Calculated properties

Task: estimate the revPBE+D3(BJ) result for Ga2Al3Sb5 (space group I-4m2, no. 119) (external pressure of 6 GPa).
Answer: calculated minimum vertical band gap 0.884 eV

Task: estimate the DFT-LDA result for Ga4Al2N3As3 (space group P3m1, no. 156) (-2% isotropic strain within the (0001) plane).
Answer: D(E) averaged from about 0.4 eV below to about 0.4 eV above EF 0.113 states/eV per atom, strain-induced change in total energy 7.800 meV per atom and direction-averaged in-plane stress σip (positive for tension) -3.857 GPa

Task: estimate the SevenNet-l3i5 (machine-learned potential) result for PtCoSi (space group P6_3/mmc, no. 194).
Answer: B0 273 GPa

Q: What does r2SCAN meta-GGA give for Ge3P4 (space group P31c, no. 159)?
A: The average volume per atom is 22.0 Å³ per atom.

Task: estimate the DFT (PBEsol) result for Sb4Ga3AlN8 (space group P3m1, no. 156).
Answer: average volume per atom 15.0 Å³ per atom

Task: estimate the r2SCAN meta-GGA result for HfZr3CN3 (space group R3m, no. 160) (uniaxial strain ∥ [1-100]: +1.5%, transverse dimensions constant).
Answer: D(E) averaged from about 0.2 eV below to about 0.2 eV above EF 0.304 states/eV per atom, strain-induced change in total energy 3.809 meV per atom and uniaxial stress (tension positive) 6.787 GPa

Task: estimate the DFT (PBEsol) result for RuIrCo2 (space group P4/mmm, no. 123).
Answer: formation energy from the elements 0.08 eV atom⁻¹

Q: What does DFT (PBEsol) give for PtNiAl3 (space group P3m1)?
A: The average volume per atom is 14.7 Å³ per atom.

Task: estimate the PET-OMat-S (machine-learned potential) result for Co6HfSiGe5 (space group P6mm, no. 183).
Answer: average volume per atom 13.0 Å³ per atom

Q: What does DFT (PBEsol) give for MnPb3Se2Te2 (space group Pm, no. 6) (remark: not the ground state)?
A: The formation energy from the elements is -0.30 eV atom⁻¹.

Q: What does DFT (PBEsol) give for a sheet of AlN?
A: The hole eff. mass (directional harmonic avg.) is 1.471 m_0.

Q: What does DFT (PBE) give for Pt2Pd2GeSi3 (space group Pm, no. 6)?
A: The D(E) averaged from about 0.2 eV below to about 0.2 eV above EF is 0.285 states/eV per atom.